According to r2SCAN+rVV10, N-doped anatase TiO2 with 1 N on the O sublattice and 1 H at interstitial sites per 8 f.u. (lowest arrangement found, stress-free, space group Cm) (remark: not checked against measurements) has an average bond length at the H sites of 1.027 Å, a shortest H bond length of 1.027 Å and an effective coordination number of H of 1.